Relaxed structures from a DFT study of the gas-phase abstraction Sc(Me-amd)Cp2 + CH3 → Sc(CH3NC(CH3)NCH2)Cp2 + CH4; Me-amd: N,N'-dimethylacetamidinate

They can include metastable forms and fragments. Learned potentials proposed many of the starting structures.

A free molecule (14 C, 18 H, 2 N and 1 Sc atoms, doublet), relaxed in ωB97X-D3(BJ):
35
pbc="F F F"
Sc -0.416 -0.231 -0.543
C -1.264 0.955 2.502
H -2.336 0.831 2.345
H -0.898 1.359 3.449
N -0.434 0.602 1.505
C 0.907 0.686 1.539
C 1.637 1.185 2.755
H 1.387 0.563 3.63
H 2.724 1.175 2.617
H 1.322 2.215 2.99
N 1.477 0.287 0.406
C 2.905 0.24 0.226
H 3.127 -0.134 -0.785
H 3.381 1.235 0.317
H 3.406 -0.438 0.942
C -0.619 2.157 -1.158
H -0.268 2.889 -0.431
C 0.161 1.543 -2.165
H 1.217 1.735 -2.361
C -0.657 0.606 -2.844
H -0.35 -0.034 -3.672
C -1.95 0.653 -2.26
H -2.809 0.051 -2.555
C -1.924 1.608 -1.217
H -2.753 1.862 -0.555
C 0.307 -2.485 0.186
H 1.221 -2.57 0.773
C -0.993 -2.286 0.699
H -1.258 -2.188 1.751
C -1.889 -2.192 -0.4
H -2.967 -2.036 -0.338
C -1.137 -2.351 -1.589
H -1.532 -2.328 -2.605
C 0.222 -2.514 -1.231
H 1.056 -2.648 -1.922

The reactants' complex (15 C, 22 H, 2 N and 1 Sc atoms, doublet), relaxed in ωB97X-D3(BJ):
40
pbc="F F F"
Sc 0.089 -0.141 -1.046
C 2.498 0.179 1.405
H 2.945 1.187 1.501
H 3.17 -0.412 0.764
H 2.51 -0.293 2.405
N 1.185 0.197 0.811
C 0.14 0.782 1.376
C 0.187 1.524 2.688
H 1.171 1.463 3.166
H -0.567 1.116 3.377
H -0.058 2.586 2.522
N -0.977 0.691 0.661
C -2.178 1.39 1.044
H -2.986 1.131 0.343
H -2.527 1.117 2.058
H -2.065 2.491 1.019
C -0.033 0.83 -3.323
H -0.522 0.255 -4.109
C 1.339 0.761 -2.97
H 2.093 0.131 -3.444
C 1.559 1.666 -1.9
H 2.507 1.84 -1.391
C 0.325 2.279 -1.585
H 0.154 3 -0.786
C -0.661 1.759 -2.462
H -1.72 2.022 -2.462
C -1.248 -1.974 -2.007
H -2.091 -1.726 -2.654
C -1.297 -2.146 -0.599
H -2.179 -2.03 0.031
C 0.005 -2.456 -0.149
H 0.303 -2.61 0.887
C 0.864 -2.483 -1.278
H 1.936 -2.686 -1.263
C 0.087 -2.2 -2.425
H 0.455 -2.145 -3.45
C -1.109 -1.763 3.317
H -1.832 -2.273 3.957
H -1.42 -1.311 2.373
H -0.053 -1.748 3.597
